compound  symmetry  case  functional  result  lab value
stannite ZnCu2SiTe4  I-42m, No. 121  pressurized to 3 GPa  DFT-r2SCAN  calculated direct gap E_g,dir 0.722 eV  ZnCu2SiTe4 (stannite, I-42m) at ambient pressure: band gap = 1.47 eV (300 K, direct)
GeCl2  Pnma  -  r²SCAN+D3(BJ)-ATM  average volume per atom 29.8 Å3/atom  -
cubic ZnCuPtW  F-43m, No. 216  -  DFT-HSE06  formation enthalpy 0.13 eV per atom  -
Sr2PbO4  I4/mmm  -  AM05  effective mass of electrons 0.40 m₀  -